Crystal; Symmetry; Functional; Result; experiment
double perovskite Ca2ScNbO6; -; r2SCAN; "electron density-of-states effective mass 1.1 m₀; effective density of states at the conduction band edge at 300 K 2.9e+19 cm^-3; energy separation to the next conduction band 0.04 eV; valence-band hole effective mass 5.1 m₀; density of states effective mass of holes 9.3 m₀; effective DOS N_v (T = 300 K) 7.2e+20 cm^-3"; -
Ta2Be17; R-3m; r2SCAN; "DOS at the Fermi level (SOC included) 0.19 per eV per atom; E_coh (SOC) 4.38 eV/atom"; -
monoclinic BaV2F7; P2_1/c; r2SCAN+U shifted to the HSE06 gap; "long-wavelength refractive index 2.13; ε_inf 4.55; refractive index n (λ = 589 nm) 1.21; long-wavelength birefringence 0.564; refractive-index anisotropy at 589 nm 0.472; absorption threshold for vertical transitions at α = 1 μm⁻¹ 1.01 eV"; -
ScRu2Sn; Fm-3m; r2SCAN; "ω_p 3.91 eV; rms electron group velocity at E_F 3.23 ×10⁵ m/s; ρ_0 × λ 11.5 ×10⁻¹⁶ Ω m²"; -
monoclinic La2RhAgGa; P2_1/m; r2SCAN; "unscreened Drude plasma energy 2.88 eV; smallest eigenvalue of the unscreened plasma frequency tensor 2.50 eV; lowest plasmon energy 11.82 eV; plasmonic FOM (−Re ε/Im ε) at 633 nm 0.14; solar absorptance of an opaque sample 41 %; daylight transmittance of a 10 nm film 28 %"; -
orthorhombic RbNH2SO3; Pbca; r2SCAN shifted to the HSE06 gap; "long-wavelength refractive index 1.56; ε_inf 2.42; refractive index n (λ = 589 nm) 1.57; long-wavelength birefringence 0.013; refractive-index anisotropy at 589 nm 0.014; Abbe number (ν_d) 80"; RbNH2SO3 (phase not stated): size of the birefringence = 0.015 (at 589 nm)
tetragonal BaMg2OsH8; P4_2/mmc; r2SCAN; "linear pressure coefficient of E_g 23.2 meV/GPa; theoretical band gap volume deformation potential -1.32 eV; theoretical slope of the minimum direct gap vs. ln(V/V_0) -1.33 eV; inverse volume compressibility 56.7 GPa"; -
monoclinic Cd2(SO4)(OH)2; C2/c; HSE06; "theoretical lowest direct bandgap 4.77 eV; theoretical E_gap with SO coupling 4.57 eV"; -
rhombohedral BaPtAgIn; R3m; r2SCAN; "unscreened Drude plasma energy 4.75 eV; smallest eigenvalue of the unscreened plasma frequency tensor 2.52 eV; lowest plasmon energy 8.10 eV; plasmonic FOM (−Re ε/Im ε) at 633 nm 0.81; solar absorptance of an opaque sample 40 %; daylight transmittance of a 10 nm film 55 %"; -
monoclinic RbTlSiSeS2; C2/m; r2SCAN+rVV10; "average Bader volume per Rb atom 28.4 Å3; average Bader volume per Tl atom 32.1 Å3; average Bader volume per Si atom 6.5 Å3; average Bader volume per Se atom 38.0 Å3; average Bader volume per S atom 33.6 Å3"; -
rhombohedral Hf2Ni2Be15; R-3m; r2SCAN; "mean Bader charge on hafnium atoms 1.45 e; mean Bader charge on nickel atoms -3.96 e"; -
orthorhombic YbCl2 (ytterbium dichloride); Pbca; HSE06; "theoretical lowest direct bandgap 3.53 eV; theoretical E_gap with SO coupling 2.91 eV; theoretical minimum vertical band gap in the presence of SOC 2.91 eV"; -